Crystal & Theory & Valence band offset E$_v$(ZnO) − E$_v$(MgBr$_2$) [eV] & Conduction band offset E$_c$(ZnO) − E$_c$(MgBr$_2$) [eV] \\
\hline
P63mc ZnO(0001)A on P-3m1 MgBr2(0001) & r²SCAN+rVV10 with HSE06 band edges & -0.270 & -3.21 \\